Simulation summary

Q: What does DD-PBE0 on HSE06 geometries give for S on C's site in 4H-SiC (space group P63mc) (4H polytype, charge +1, spin 1/2, on the hexagonal site of C, about Cs symmetry)?
A: The total carbon spin population is 0.27 electrons, the total sulfur spin population is 0.02 electrons and the total silicon spin population is 0.71 electrons.

Task: estimate the r2SCAN on HSE06 geometries result for a monovacancy neighboring a Mg substitutional (V_{C}–Mg_{C}) in diamond (carbon) (charge -1, spin 3/2, about C2h symmetry) (remark: the ground state is unsure).
Answer: total carbon spin population 2.89 electrons and total magnesium spin population 0.11 electrons